Computed values

Compound & Space group & Case & Theory & Remark & Result \\
\hline
C3Ca3N3Rh & P63/m, no. 176 & at 300 K & r²SCAN & - & κ_lat 2.3 W/(m·K); lattice thermal conductivity κl in the absence of isotopic disorder 2.3 W/(m·K); lattice thermal conductivity at a grain size of 100 nm 1.8 W/(m·K); lattice thermal diffusivity αL 1.2 mm²/s; heat-capacity-weighted anharmonic linewidth (% of frequency) 2.9 \\
scheelite-type BaWO4 & I41/a & interstitial H, in the growth that favours it most & r²SCAN with HSE06 band edges & - & E_form at the VBM (q = +1) -1.96 eV; E_form at the VBM (q = 0) 2.83 eV; E_form at the VBM (q = -1) 6.35 eV \\
As2AuSm & Pnma, no. 62 & Au-197 Mossbauer data & r²SCAN & - & gold quadrupole splitting Δ 1.27 mm/s; Au-site Vzz 12.0 ×10²¹ V/m²; asymmetry parameter of the electric field gradient at Au 0.08 \\
Hf2Li2MnSe6 & C2/m, no. 12 & - & r²SCAN with spin–orbit coupling & - & orbital magnetic moment of manganese with spins along [0.85 −0.08 1] 0.014 μB; orbital magnetic moment of manganese with spins along [0.31 1 0.13] 0.012 μB \\
Pa2Se6Zr & C2/m, no. 12 & - & r²SCAN+rVV10 & - & mean Pa Bader volume 21.2 Å^3; mean Zr Bader volume 13.9 Å^3; mean Se Bader volume 35.3 Å^3 \\
GaIn5 & Cmmm, no. 65 & - & r²SCAN & - & E above hull 56 meV atom⁻¹ \\
L12-ordered AgAu3 & - & Au-197 Mossbauer data & r²SCAN & - & gold quadrupole splitting Δ -0.45 mm/s; Au-site Vzz -4.25 ×10²¹ V/m²; asymmetry parameter of the electric field gradient at Au 0.00 \\
BCo3FeY & P6/mmm, no. 191 & - & r²SCAN & Frozen waves, with the older PAW data and other k-points and smearing, don't reproduce the mode at 39 cm⁻¹, so its frequency and any shift are doubtful & pressure coefficient of the highest-frequency mode 5.9 cm-1/GPa; −∂ln ν/∂ln V for the topmost phonon mode 1.56; minimum phonon Gruneisen parameter with a low-frequency cutoff of 50 cm-1 0.3 \\
Cl15NiZr6 & Im-3m, no. 229 & - & HSE & - & largest magnitude of the magnetisation integrated over one Ni-centred atomic sphere 0.36 μB; largest magnitude of the magnetisation integrated over one Zr-centred atomic sphere 0.12 μB \\
AuGe2La & Cmcm, no. 63 & - & r²SCAN & - & abs(CQ) for Au 54.6 MHz; highest ν_NQR(Au) 29.1 MHz \\
Cu2IrO9Sr3 & P-3m1, no. 164 & - & r²SCAN & - & abs(CQ) for Ir 7.49 MHz; highest ν_NQR(Ir) 3.74 MHz \\
BiCl6KNa & P312, no. 149 & - & HSE & - & calculated smallest valence-to-conduction band separation at the same k-point 0.94 eV; bandgap calculated with spin–orbit coupling (SOC) 0.87 eV \\
MnMoNb2 & Pmma, no. 51 & - & r²SCAN with spin–orbit coupling & - & MAE per unit volume 0.52 MJ/m³; MAE 0.21 meV per magnetic atom \\
CuO8W2Zn & P1, no. 1 & - & r²SCAN & - & √⟨u²⟩ per Cartesian component for Cu at 298 K 0.079 Å; √⟨u²⟩ per Cartesian component for Zn at 298 K 0.085 Å; √⟨u²⟩ per Cartesian component for W at 298 K 0.061 Å; √⟨u²⟩ per Cartesian component for O at 298 K 0.080 Å \\
thoreaulite (O6SnTa2) & - & point defect Ta_{Sn}, in the growth that favours it most & r²SCAN with HSE06 band edges & further charges may be stable & E_form at the VBM (q = +2) -0.18 eV \\
Al2Ca5Sb6 & Pbam, no. 55 & point defect H_{i} & DD-RSH-CAM & - & transition level (−1/+1) above Ev 0.13 eV; transition level (−1/+1) below Ec 0.49 eV \\